First-principles data

When HfPtZnCu in I-4m2 is calculated with PBEsol, the electronic DOS in a window of about ±0.2 eV centered on the Fermi energy is 0.463 states/eV per atom, the average Fermi velocity is 4.532 10⁵ m/s, the Voigt–Reuss–Hill shear modulus is 22.03 GPa, the VRH-averaged elastic modulus E is 63.35 GPa, the elastic constant C11 is 175.8 GPa and the elastic constant C12 is 174.4 GPa.